First-principles data

[PET-OMat-S (machine-learned potential)] N2 Si2 Ti3 V1 [P-3m1]: softest optical mode frequency at q = 0 (negative if unstable) = 70.27 cm-1
[GGA-PBEsol] MoNiCuAl [P4mm], +2% biaxial strain in the (100) plane, other dimensions held (remark: doubtful): strain energy per atom = 12.24 meV/atom
[GGA-PBEsol] Cu3 Ta1 Zr2 [P4/mmm]: D(E) averaged from about 0.2 eV below to about 0.2 eV above E_F = 0.999 states/eV per atom, Hill-averaged shear modulus G_H = 31.69 GPa, Hill-averaged Young's modulus = 88.79 GPa, stiffness matrix element C11 = 167.9 GPa, stiffness matrix element C12 = 144.6 GPa, stiffness matrix element C13 = 135.0 GPa
[MACE-MPA-0 (machine-learned potential)] Ba1 Pd1 Zn3 [Pm-3m]: E_form = -0.33 eV per atom
[SevenNet-0 (machine-learned potential)] Mg1 Pd6 Ta1 [P4/mmm] (remark: without LO-TO splitting): maximum zone-center phonon frequency (no LO-TO splitting) = 206 cm-1
[DFT-LDA] Ag2 Ba1 O3 Se1 Si1 [Cmm2] (remark: doubtful: it includes the strain energy of another functional's geometry): E_form = -1.68 eV per atom
[mTASK] beta-krypton(II) fluoride, at p = 3 GPa (remark: doubtful): CBM effective mass = 1.40 m_e
[HSE03] TaRuCoGa [P-43m]: total magnetic moment per atom = 0.25 Bohr magnetons per atom
[r2SCAN meta-GGA] ordered Cs0.5K0.5Te0.5Se0.5 [P3m1], ε_[11-20] = +2.4%, uniaxial: m_h* (harmonic average over directions) = 1.761 m_e, strain energy per atom = 1.166 meV/atom, uniaxial stress (tension positive) = 0.363 GPa
[MACE-MPA-0 (machine-learned potential)] Al4 Ir1 Ni2 Pt1 [I4mm], +3% uniaxial deformation along [110], cell otherwise fixed: strain energy per atom = 7.923 meV/atom, uniaxial stress (tension positive) = 5.993 GPa
[r2SCAN+SOC] Ge2 Np1 Rh2 [I4/mmm]: theoretical bandgap = 0.00 eV
[r2SCAN+SOC] ordered CaPd2As1.5Sb0.5 [P-4m2], lattice fixed to that of Ba2Pd4As3Sb: D(E) averaged from about 0.2 eV below to about 0.2 eV above E_F = 0.490 states/eV per atom
[PET-OMat-S+D3(BJ) (machine-learned potential)] Be1 Cl6 Ge1 K1 Na1 [R3]: volume = 27.3 Å³/atom
[PBEsol+D3] Sn3As4 [P-43m], at 2 GPa: volume = 25.4 Å³/atom
[SevenNet-0 (machine-learned potential)] Cd1 Cr1 I6 Tl1 [P312]: Hill-averaged shear modulus G_H = 5.42 GPa, Hill-averaged Young's modulus = 14.61 GPa, stiffness matrix element C11 = 28.68 GPa, stiffness matrix element C12 = 16.75 GPa, stiffness matrix element C13 = 11.08 GPa, stiffness matrix element C33 = 17.11 GPa
[r2SCAN meta-GGA] Au2 Ni7 [P-31m]: D(E) averaged from about 0.2 eV below to about 0.2 eV above E_F = 1.394 states/eV per atom, electron spin polarization in an energy window around E_F = -79.12 %, largest local spin magnetic moment μ_spin = 0.780 μB
[r2SCAN meta-GGA] Nb1 Sn2 [Fddd], lattice fixed to that of WSn2: Debye temperature from elastic constants = 321.4 K
[r2SCAN meta-GGA] HfTiIn4Al6 [I-42m]: volume = 19.7 Å³/atom
[r2SCAN meta-GGA] RbYIn2Br6 [R3], +0.8% biaxial strain in the (10-10) plane: theoretical min. direct gap = 3.669 eV
[MS2] MnCN2 [R-3m]: total magnetic moment per atom = 0.00 Bohr magnetons per atom
[GGA-PBEsol] GdSbO4 [P2/c] (remark: doubtful): m_h* (harmonic average over directions) = 1.706 m_e
[GGA-PBEsol] TaNi2Si2 [I4/mmm]: D(E) averaged from about 0.2 eV below to about 0.2 eV above E_F = 0.489 states/eV per atom, Hill-averaged shear modulus G_H = 83.75 GPa, Hill-averaged Young's modulus = 222.7 GPa, stiffness matrix element C11 = 283.9 GPa, stiffness matrix element C12 = 186.2 GPa, stiffness matrix element C13 = 171.9 GPa
[optB88-vdW] Hf1 S7 Sn3 Te1 [P3m1]: D(E) averaged from about 0.4 eV below to about 0.4 eV above E_F = 0.176 states/eV per atom
[PET-OMat-S (machine-learned potential)] ScPb2TaO6 [P4/mmm]: softest optical mode frequency at q = 0 (negative if unstable) = -143.7 cm-1